DFT results

compound; symmetry; method; remark; lowest photon energy with direct absorption coefficient α_dir ≥ 1 μm⁻¹ [eV]; calculated excess of the optical onset over the energy gap [eV]; lowest photon energy with direct absorption coefficient α_dir ≥ 10 μm⁻¹ [eV]; direct-transition absorption coefficient α(589 nm) [per μm]; η_max of an ideal 0.5 μm thick solar cell (direct transitions only) [%]
EuPaO4; #166; r2SCAN shifted to the HSE06 gap; -; 4.03; 0.25; 5.30; 0.00; 0.0
Ra3CdSi2O8; #164; r2SCAN shifted to the HSE06 gap; -; 5.87; 0.90; 6.29; 0.00; 0.0
LiZr2(PO4)3; #14; r2SCAN shifted to the HSE06 gap; -; 6.38; 0.08; 6.59; 0.00; 0.0
Na3Ag2Br5; #139; r2SCAN+rVV10 shifted to the HSE06 gap; -; 4.32; 1.59; 4.46; 0.00; 0.0
C13H9FO3; #2; r2SCAN+rVV10 shifted to the HSE06 gap; -; 4.13; 0.11; 4.15; 0.00; 0.0
C9H12O4; #2; r2SCAN+rVV10 shifted to the HSE06 gap; -; 4.81; 0.14; 6.05; 0.00; 0.0
VO2F; #19; r2SCAN shifted to the HSE06 gap; -; 3.52; 0.01; 3.52; 0.00; 1.2
C12H34Gd2N2O26P4; P-1; r2SCAN+rVV10 shifted to the HSE06 gap; -; 6.13; 0.57; 6.47; 0.00; 0.0
ZrAs2O7; #15; r2SCAN shifted to the HSE06 gap; -; 6.36; 0.35; 6.67; 0.00; 0.0
CsKMnF4; I4mm; r2SCAN+U shifted to the HSE06 gap; -; 6.49; 1.56; 7.65; 0.00; 0.0
Rb3Li2UCl9; P-3m1; r2SCAN+U shifted to the HSE06 gap; -; 4.47; 1.27; 5.62; 0.00; 0.3
KAsO3; P-1; r2SCAN shifted to the HSE06 gap; -; 5.75; 0.38; 6.31; 0.00; 0.0
C6H6O4; #11; r2SCAN+rVV10 shifted to the HSE06 gap; -; 5.91; 0.16; 6.59; 0.00; 0.0
C13H13ClFNO6; #4; r2SCAN+rVV10 shifted to the HSE06 gap; -; 3.95; 0.01; 5.62; 0.00; 0.0
alpha-Ni2P2O7; P21/c; r2SCAN+U shifted to the HSE06 gap; -; 5.22; 0.25; 5.91; 0.00; 0.0
Rb2LiBO3; #5; r2SCAN shifted to the HSE06 gap; -; 6.19; 0.95; 7.37; 0.00; 0.0
C35H30BrFN4O4; P1; r2SCAN+rVV10 shifted to the HSE06 gap; -; 3.25; 0.00; 3.31; 0.00; 2.1
Rb4La3BiS8; #166; r2SCAN+rVV10 shifted to the HSE06 gap; -; 3.72; 0.40; 3.87; 0.00; 0.5
Sr3Ga2N4; #52; r2SCAN shifted to the HSE06 gap; -; 2.87; 0.11; 4.04; 0.00; 5.9
RbUNbO6; #74; r2SCAN shifted to the HSE06 gap; -; 3.97; 0.56; 4.22; 0.00; 0.2
Sr2Zr7O16; R-3; r2SCAN shifted to the HSE06 gap; -; 5.96; 0.29; 6.12; 0.00; 0.0
C14H18Br2HgN2; #2; r2SCAN+rVV10 shifted to the HSE06 gap; -; 4.61; 0.00; 5.01; 0.00; 0.0
K2PdO3; #193; r2SCAN shifted to the HSE06 gap; -; 3.73; 0.38; 4.20; 0.00; 0.6
C12H34Cl6O14Tb2; #2; r2SCAN+rVV10 shifted to the HSE06 gap; 4f levels left out; 7.04; 0.10; 7.35; 0.00; 0.0